Simulation summary

At the r2SCAN+rVV10 level, orthorhombic InGaAlSb₃ (space group Imm2) (300 K) shows a median MFP of heat-carrying phonons of 220 nm, a median vg (heat carriers) of 2.0 km/s and a median phonon lifetime (heat-carrying modes) of 120 ps.
According to r²SCAN, monoclinic Mg₃Nb₂O₈ (space group C2/m) (300 K) has a median MFP of heat-carrying phonons of 55 nm, a median vg (heat carriers) of 3.9 km/s and a median phonon lifetime (heat-carrying modes) of 13 ps.
At the r²SCAN level, tetragonal CeSiO₄ (space group I4₁/amd) (300 K) shows a median MFP of heat-carrying phonons of 37 nm, a median vg (heat carriers) of 3.5 km/s and a median phonon lifetime (heat-carrying modes) of 10 ps.
According to r²SCAN, tetragonal BaSr₄Au₂O₈ (space group I4/mmm) (600 K) has a median MFP of heat-carrying phonons of 8.5 nm, a median vg (heat carriers) of 2.7 km/s and a median phonon lifetime (heat-carrying modes) of 3.3 ps.
At the r²SCAN level, hexagonal Al₂(HPO₃)₃ (space group P6₃/m) (600 K) shows a median MFP of heat-carrying phonons of 15 nm, a median vg (heat carriers) of 3.5 km/s and a median phonon lifetime (heat-carrying modes) of 3.8 ps.
At the r²SCAN level, double perovskite Sr₂TbRuO₆ (300 K) shows a median MFP of heat-carrying phonons of 24 nm, a median vg (heat carriers) of 2.8 km/s and a median phonon lifetime (heat-carrying modes) of 8.1 ps.
At the r2SCAN+rVV10 level, rhombohedral Cu₃TaTe₃S (space group R3m) (300 K) shows a median MFP of heat-carrying phonons of 89 nm, a median vg (heat carriers) of 1.8 km/s and a median phonon lifetime (heat-carrying modes) of 42 ps.
At the r2SCAN+rVV10 level, orthorhombic Ca₃BiP (space group Pnma) (300 K) shows a median MFP of heat-carrying phonons of 4.1 nm, a median vg (heat carriers) of 1.9 km/s and a median phonon lifetime (heat-carrying modes) of 2.0 ps.
At the r²SCAN level, Th2N2S (space group P-3m1) (at 600 K) shows a median MFP of heat-carrying phonons of 33 nm, a median vg (heat carriers) of 2.3 km/s and a median phonon lifetime (heat-carrying modes) of 15 ps.
At the r2SCAN+U level, monoclinic CaLaCoNbO₆ (space group Pc) (300 K) shows a median MFP of heat-carrying phonons of 35 nm, a median vg (heat carriers) of 3.2 km/s and a median phonon lifetime (heat-carrying modes) of 10 ps.
According to r2SCAN+rVV10, Rb2Se3 (space group Cmc21) (at 300 K) has a median MFP of heat-carrying phonons of 11 nm, a median vg (heat carriers) of 1.4 km/s and a median phonon lifetime (heat-carrying modes) of 7.1 ps.
At the r²SCAN level, monoclinic Ca₂CuRh₃O₈ (space group Cm) (600 K) shows a median MFP of heat-carrying phonons of 28 nm, a median vg (heat carriers) of 2.9 km/s and a median phonon lifetime (heat-carrying modes) of 7.4 ps.